compound  space group  method  energy of mixing from CsMgZn3As3 and CsMgZn3P3 in the Pmm2 structure [meV/atom]
ordered CsMgZn3As2.5P0.5  Fmm2  DFT-PBEsol  -1.153